hexagonal LaBr3 [P63/m, #176]; r²SCAN+rVV10; elastic stiffness constant C11: 45.6 GPa; elastic stiffness constant C12: 18.0 GPa; elastic stiffness constant C13: 31.3 GPa; elastic stiffness constant C33: 61.5 GPa; elastic stiffness constant C44: 26.4 GPa
V2Fe5SiB2 [P4/mbm, #127]; DFT-r2SCAN; d(log moment)/d(log volume): 8.33; bulk modulus: 290 GPa
Cu2PdO4 [C2/m]; r²SCAN+U; average Bader volume per Cu atom: 9.8 Å^3; average Bader volume per Pd atom: 11.3 Å^3; average Bader volume per O atom: 11.1 Å^3
CoPdPt2O6 [Cmmm, #65]; r²SCAN+U shifted to the HSE06 gap; calculated energy difference ΔE (absorption onset minus band gap): 0.31 eV; photon energy at which the direct absorption coefficient reaches 10 μm⁻¹: 2.74 eV; linear absorption coefficient (direct transitions, 589 nm): 0.00 per μm; ideal solar cell efficiency η (thickness L = 0.5 μm, direct absorption): 12.2 %
Ca2YRuO6 [Pc, #7]; DFT-r2SCAN; elastic stiffness constant C44: 72.8 GPa; elastic stiffness constant C55: 52.5 GPa; elastic stiffness constant C66: 75.3 GPa; elastic stiffness constant C15: 0.0 GPa; elastic stiffness constant C25: 19.7 GPa; elastic stiffness constant C35: -17.5 GPa
Ta5VSb2 [P-4m2, #115], 121Sb Mössbauer spectrum; DFT-r2SCAN; Sb isomer shift relative to InSb: 3.77 mm/s; Sb quadrupole coupling constant: -0.96 mm/s; Vzz(Sb): 2.19 ×10²¹ V/m²; quadrupole asymmetry parameter for antimony: 0.94
C10H12BrNO3 [P21, #4]; r²SCAN+rVV10 shifted to the HSE06 gap; photon energy at which the direct absorption coefficient reaches 1 μm⁻¹: 4.39 eV; calculated energy difference ΔE (absorption onset minus band gap): 0.00 eV; photon energy at which the direct absorption coefficient reaches 10 μm⁻¹: 4.65 eV; linear absorption coefficient (direct transitions, 589 nm): 0.00 per μm; ideal solar cell efficiency η (thickness L = 0.5 μm, direct absorption): 0.0 %
NaAc2USe6 [R3]; r²SCAN+rVV10; Vzz(Na): 0.24 ×10²¹ V/m²; quadrupole asymmetry parameter for sodium: 0.00; magnitude of CQ(Na): 0.607 MHz; highest Na NQR frequency: 0.304 MHz
IrSb2 [P21/c, #14]; DFT-r2SCAN; per-atom electron population of the occupied Ir(5d) states: 8.1; centroid of the occupied Ir 5d PDOS (E_VBM = 0): -3.03 eV; per-atom electron population of the occupied Sb(5s) states: 1.7; centroid of the occupied Sb 5s PDOS (E_VBM = 0): -9.55 eV; per-atom electron population of the occupied Sb(5p) states: 3.2; centroid of the occupied Sb 5p PDOS (E_VBM = 0): -3.44 eV
La2IrPt3Sn4 [P-4m2, #115], 119Sn Mössbauer spectrum; DFT-r2SCAN; average isomer shift relative to CaSnO3 or SnO2: 1.55 mm/s
Ba2CaIrO6 [Fm-3m]; r²SCAN with spin–orbit coupling; anisotropy constant K: 1.96 MJ/m³; magnetic anisotropy ΔE: 1.8 meV per magnetic atom
RaMn(CO3)F2 [P63/m, #176]; r²SCAN+U; Vzz(Ra): 6.72 ×10²¹ V/m²; quadrupole asymmetry parameter for radium: 0.00; Vzz(Mn): -4.16 ×10²¹ V/m²; quadrupole asymmetry parameter for manganese: 0.00; magnitude of CQ(Mn): 33.2 MHz; highest Mn NQR frequency: 9.97 MHz
NaInSnCl4 [P21/m, #11]; r²SCAN+rVV10; per-atom electron population of the occupied Cl(3p) states: 5.5; centroid of the occupied Cl 3p PDOS (E_VBM = 0): -2.75 eV
C18H9Cl2F3N4O [P21, #4]; r²SCAN+rVV10; shortest H–O bond length: 1.00 Å; shortest C–H bond length: 1.08 Å; shortest C–N bond length: 1.16 Å; shortest C–F bond length: 1.34 Å; shortest C–O bond length: 1.34 Å; nearest-neighbour N–N distance: 1.34 Å
Th4NpS10 [I4/m]; r²SCAN shifted to the HSE06 gap; n(E ⊥ c) at 589 nm: 2.82; real part of the refractive index for E ∥ c at 589 nm: 2.81
Na3Ca4(PO4)3(TeO3) [P63, #173]; r²SCAN with spin–orbit coupling; VB spin splitting: 3 meV; spin splitting ΔCB: 20 meV; CB spin-splitting coefficient α: 0.13 eV Å